DFT results

According to r²SCAN+rVV10, a Mn adatom on Rh(110) (remark: this method missed its lab check on metal adatoms; the slab's magnetism may be an artefact) has an E_ads (vs. isolated atom, negative = bound) of -4.213 eV. At the RPBE//rev-vdW-DF2 level, CH3C(O)CC(CH3)O adsorbed on O-precovered Mo(110) with 11.4 O atoms per nm² (slab cell with a surface area of 1.75 nm²) (remark: the same calculation in rev-vdW-DF2 missed its lab check on clean surfaces; the layer has a lower arrangement that the search missed; the clean surface's cell may differ in width) shows a ΔΔE_ads vs. clean surface (positive = weaker binding) of 1.57 eV. According to r²SCAN on r²SCAN+rVV10 geometries, the reaction Si-N + HCl → Si-Cl + H-N of one molecule with one Si-N bond in amorphous Si2N2O network (at one Si–N bond (1.72 Å) chosen for its low-lying transition state, where the attacked Si has 1 O and 3 N neighbors and the leaving N has 3 Si, at 87° and 122° to the bond) (remark: not checked against measurements; a learned potential made the glass) has an energy of the pre-reaction complex relative to the gas-phase molecule and the bare glass of 0.64 eV. According to rev-vdW-DF2, the band of the antisymmetric deformation of CH3 bonded to Si (6 modes per cell) at the reacting site before the step O-SiMe3* + AlMe2(OiPr) → O-AlMe(OiPr)* + SiMe4 (earlier: SiMe3(NMe2) binds at O-H and loses NMe2 as HNMe2) on OH-terminated α-cristobalite SiO2(101) with 4.9 single Si-OH groups per nm² (1.6 nm² per periodic cell) (remark: such values missed their lab check in r2SCAN+rVV10) has a harmonic vibrational frequency (intensity-weighted average) of 1414 cm^-1. According to r²SCAN + T-matrix, Br on O's site in β-Ga2O3 in C2/m (threefold (two octahedral Ga neighbors) O site, charge +1) (remark: not checked against measurements; the defect's scattering is probably a little low; a charged defect's resonance can depend on the cell's size) has a lowest-lying phonon scattering resonance frequency, phase-shift derived, sharp or broad of 2.5 THz. According to rev-vdW-DF2, solid Fe(C5H4Br)2 (C5H4Br has SMILES Brc1ccc[cH-]1) (crystal of discrete molecules, P21, 2 f.u. per primitive cell) (remark: this method missed its lab check on differences between like compounds; probably too high, as the crystal has no thermal expansion or disorder) has a solid-to-vapor entropy change at 1 bar and 298 K of 207 J/(mol K). According to r²SCAN on PBEsol geometries, V solute substituting for Ta at the screw dislocation with Burgers vector 1/2⟨111⟩ in cubic Ta in #229 (1/2⟨111⟩ dislocation, line along ⟨111⟩, one defect every 8.5 Å along the dislocation) (remark: this method missed its lab check) has an E_b to the dislocation, positive if attractive of 0.06 eV. According to r²SCAN on HSE06 geometries, the carbon-lanthanum pair (C_O–La_Hf) in ferroelectric orthorhombic HfO2 (charge 0, spin 1/2, on the O site with 4 Hf at a mean 2.18 Å, about C1 symmetry, nucleus: Hf with 6 O at 2.05 to 2.17 Å and 1 C at 2.57 Å, 2.57 Å from the atom with the most spin) (remark: the electron may be partly the host's own; the isotropic part lacks core polarization) has an isotropic hyperfine coupling constant of ¹⁷⁷Hf of 51.5 MHz and an axial part (A∥ − A_iso)/2 of the ¹⁷⁷Hf hyperfine tensor of 7.61 MHz. According to ωB97M-V//ωB97X-D3(BJ), the gas-phase dissociative ionization e⁻ + Co(vtms)(CO)(NO) → Co(vtms)(CO)⁺ + NO + 2 e⁻ (vtms: vinyltrimethylsilane) (remark: not checked against measurements; spin-contaminated) has a thermodynamic energy threshold E_thr at 0 K of 7.57 eV. According to TASK on r²SCAN geometries, InGaZnO4 (R3m) containing 1.4×10²¹ cm⁻³ of Pb_Zn defects (11.1% of Zn sites) (non-SOC calculation, crystal with distinct Ga and Zn layers, ordered array of charge-neutral dopants, undoped lattice constants from r2SCAN) (remark: not checked against measurements) has a computed average energy of the dopant-induced band in the gap above E_v of 1.31 eV, a computed E_bottom(in-gap impurity band) − E_V of 1.08 eV, a computed E_top − E_VBM for the impurity band in the gap of 1.37 eV, a degree of filling of the impurity band in the forbidden gap of 100 %, a fraction of the in-gap impurity band localized on Pb of 29 % and a degree of localisation of the in-gap impurity band on the atoms neighbouring Pb of 54 %. According to LDA, antipolar orthorhombic ZrO2 (Pbca) with 3.12% N substitution on the anion sublattice and 1.56% compensating vacancies on the O sublattice (Zr32O61N2 cell, energetically most favorable orientation of this phase when held to the polar phase's (111) plane at +2% equibiaxial strain) (remark: not checked against measurements) has an energy relative to the polar o-phase (Pca2_1) film of -4.1 meV per formula unit. At the HSE06 level, a rhodium-for-gallium substitution (Rh_Ga) in zincblende GaAs (ground-state structure at each charge state q) shows an E_f(strained) − E_f(unstrained) for q = -1 at E_F = E_VBM, hydrostatic ΔV/V_0 = -1.5% of -5 meV, an E_f(strained) − E_f(unstrained) for q = -1 at E_F = E_VBM, hydrostatic ΔV/V_0 = +1.5% of 4 meV, a formation energy shift for q = -1 at E_F = E_V under -2% in-plane biaxial strain on (001), energetically preferred orientation of -98 meV, a formation energy shift for q = -1 at E_F = E_V under +2% in-plane biaxial strain on (001), energetically preferred orientation of -137 meV, a change in defect formation energy at -1% strain under uniaxial stress along [110] for charge state -1, most favorable orientation, Fermi level at the VBM of -62 meV and a change in defect formation energy at +1% strain under uniaxial stress along [110] for charge state -1, most favorable orientation, Fermi level at the VBM of -33 meV. At the r2SCAN level, the 108 O atoms in amorphous In-Ga-O with In:Ga = 2:1 (undefected host, quenched structure no. 8) (remark: not checked against measurements; a learned potential made the glass) shows a mean initial-state 1s binding energy of the 22 O atoms bound to 2 In and 1 Ga minus that of all O atoms of -0.23 eV, a mean initial-state 1s binding energy of the 15 O atoms bound to 2 In and 2 Ga minus that of all O atoms of 0.32 eV, a mean initial-state 1s binding energy of the 9 O atoms bound to 3 In minus that of all O atoms of -0.37 eV, a mean initial-state 1s binding energy of the 31 O atoms bound to 3 In and 1 Ga minus that of all O atoms of 0.12 eV, a mean initial-state 1s binding energy of the 17 O atoms bound to 4 In minus that of all O atoms of -0.01 eV and a mean initial-state 1s binding energy of the 11 O atoms bound to 1 In and 2 Ga minus that of all O atoms of -0.07 eV. According to PBEsol on r²SCAN geometries, amorphous TaC with one Ta atom replaced by Ir (avg. over sites) (remark: not checked against measurements; a learned potential made the glass; some hops don't start from their lowest state; some hops differ from the host atom's; only 2 sites gave a value; sites were chosen for an easy hop of the host's atom) has a solute–vacancy binding energy for an adjacent Ta vacancy (positive = attraction) of -0.20 eV and a ΔE_a vs Ta self-diffusion, vacancy hop (barrier difference − binding) of -0.80 eV. At the PBEsol on r²SCAN geometries level, one impact of a neutral 50 eV Ar atom on reconstructed β-Si3N4(0001) surface, free of adsorbates (55° from the surface normal, b = 0.82 Å from N (0.5 Å below top) and b = 1.53 Å from Si (1.9 Å below top), T_slab = 0 K) (remark: not checked against measurements; one trajectory, not a mean) shows a total-energy difference, final state (relaxed slab, departed species at rest) minus initial state (undisturbed slab, free projectile) of 5.73 eV. At the ωB97X-D3(BJ) level, the transition state for protolytic elimination of HF from ReF6 + CH3CH(CH3)OH to form Re(CH3CH(CH3)O)F5 in the gas phase (on the doublet potential energy surface) shows a magnitude of ν_imag of 442 cm^-1, a Hirshfeld partial charge summed over the first reactant's atoms of -0.18 e and a total spin population on the atoms of the first reactant of 0.99. According to LDA, a bilayer of BiTeBr (Te-Bi-Br from the bottom) in AbC BcA stacking (sites lettered from the bottom, anions in capitals) (remark: not checked against measurements) has a valence band edge referenced to the upper vacuum level of -6.550 eV and a conduction band edge E_c relative to the vacuum level on the upper side of -5.518 eV. At the r2SCAN level, an isolated 2.99 nm thick (111) slab of cubic HfN in #225 (23 atomic planes, both outermost planes Hf, [10-1] transport at 300 K, from projections onto atom-centered spheres) (remark: a slightly lower magnetic state may exist) shows a surface-state fraction G_SS/G of the ballistic conductance (states over 75% localised within 5 Å of the surface) of 21 %. At the HSE06 level, the V_P-F complex near the interface of coherently strained In0.5Ga0.5As on InP(001) (z = 2.3 Å into InP, with z = 0 at interface 1) (remark: one site in one model; not checked against measurements) shows an E_pass (vs. F2 molecules, E_F at In0.5Ga0.5As midgap, exothermic if negative) of -3.89 eV and a defect passivation reaction energy from HF evolving 1/2 H2, exothermic negative, E_F at midgap of In0.5Ga0.5As of -0.98 eV. At the HSE06 on r²SCAN geometries level, an In atom (bonded to 6 O; 3.76 Å from the defect) at interstitial H (charge +1; as a hydroxyl; nearest metals Zn at 2.4 Å, In at 2.7 Å, In at 2.8 Å, In at 3.0 Å and In at 3.5 Å) in amorphous In-Zn-O with In:Zn = 5:1 (remark: such values missed their lab check, which had only other elements; a learned potential made the glass) shows a ¹¹⁵In nuclear quadrupole coupling constant (C_Q) of -296 MHz. According to RPBE//rev-vdW-DF2, CHC(O)CC(O)O* → CHC(O)CCO* + O* on Ir(100) (remark: not checked against measurements) has a reaction energy at infinite separation of the adsorbed species of 0.32 eV. According to RPBE, a single W adatom on the Cu(111) surface whose outermost layer is one-quarter Zr (remark: the same calculation in r2SCAN+rVV10 missed its lab check on metal adatoms; the adatom is metastable, as it's lower once it enters or rearranges the surface; the added element's arrangement is assumed) has an E_ads (vs. isolated atom, negative = bound) of -3.835 eV. According to ωB97M-V//ωB97X-D3(BJ), the gas-phase oxidative addition Rh(EtCp)(CO) + HBr → RhH(EtCp)Br(CO) (remark: this method missed its lab check on transition metals' reaction enthalpies) has a ΔH of reaction at 298 K of -192.2 kJ/mol, a ΔG_r at 1 bar and 100 °C of -132.1 kJ/mol, a ΔG_r at 1 bar and 200 °C of -115.5 kJ/mol, a ΔG_r at 1 bar and 300 °C of -98.9 kJ/mol and a ΔG_r at 1 bar and 400 °C of -82.3 kJ/mol. According to r²SCAN+rVV10, the reaction Si-N + HBr → Si-Br + H-N of one molecule with one Si-N bond in amorphous Si4O5N2 network (at one 1.75 Å bond picked for a low transition state, with the attacked Si bonded to 2 O and 2 N, and the leaving N to 3 Si at angles of 115° and 129° to the bond, in the product) (remark: a learned potential made the glass; the attacked bond doesn't fully break) has a Bader charge on the attacked Si atom of 3.08 e, a net Bader charge on the departing N of -2.03 e, a QTAIM charge of the molecule's Br atom of -0.66 e and a transferred-H Bader charge of 0.47 e.